DFT results

[RPBE ΔSCF on r2SCAN+rVV10 geometries] adsorbate-free Cu(111), O atom (bonded to C; one of 2 alike) of intact adsorbed RuCpEt(CO)2, areal coverage of 1.14 per square nanometer (remark: its lab check passed, but had no case like this): O 1s binding energy (referenced to the Fermi level, calibrated to one measured line) = 531.65 eV